DFT results

AgAuYMg, (110) film, about 7 Å thick, with copper in place of the outermost silver by HSEsol → vacuum work function 3.19 eV